Cr4AgZnTe2Se6 (R3m)
functional: HSE
remark: doubtful: it includes the strain energy of another functional's geometry
Cr4AgZnTe8–Cr4AgZnSe8 mixing energy (F-43m endmembers as reference): 15.73 meV/atom